First-principles data

* orthorhombic Mn₂S₃Sc in Immm, orthorhombic: GGA-PBEsol average distance d_avg from Mn to the 6 nearest atoms 2.535 Å
* triclinic MnReSb₈ in P1, triclinic: GGA-PBEsol average distance d_avg from Mn to the 6 nearest atoms 2.597 Å